First-principles data

Calculations on monoclinic GeO$_{8}$SrTa$_{2}$ [No. 12] with PBEsol (remark: without LO-TO splitting) yield a highest optical phonon frequency at Γ of 921 cm⁻¹.
Calculations on hexagonal AuGaSSe [No. 186] with r2SCAN+D3(BJ) yield a crystal density of 6.912 g/cm^3, an average nearest-neighbor distance of 2.422 Å, a lattice parameter along the a axis of 3.675 Å, a lattice constant c of 15.52 Å and an average of the 4 shortest interatomic distances from the Au site of 2.495 Å.